Calculated properties

We ran r2SCAN+rVV10 on SnSb2 (P4/nmm) and found that its calculated density is 7.02 g/cc, its signed distance to the hull of all other phases (positive above) is 29 meV atom⁻¹, its crystal binding energy relative to isolated atoms is 3.00 eV/atom and its DOS at the Fermi level is 0.40 per eV per atom. When YGeAsO6 (P312) is calculated with r2SCAN meta-GGA, the calculated density is 5.45 g/cc, the signed distance to the hull of all other phases (positive above) is 43 meV atom⁻¹ and the crystal binding energy relative to isolated atoms is 5.41 eV/atom. We ran r2SCAN+rVV10 on Cs3InSb2 (Immm) and found that its calculated density is 4.06 g/cc, its signed distance to the hull of all other phases (positive above) is 45 meV atom⁻¹ and its crystal binding energy relative to isolated atoms is 2.32 eV/atom. When Zn4Sn2SeS3Cl8 (Pm) is calculated with r2SCAN+rVV10, the calculated density is 3.65 g/cc, the signed distance to the hull of all other phases (positive above) is 10 meV atom⁻¹ and the crystal binding energy relative to isolated atoms is 3.11 eV/atom.